Computed values

crystal  space group  method  formation energy from the elements [eV/atom]
YIn2Te2S2  No. 8  PET-OMAD-S (machine-learned potential)  -0.82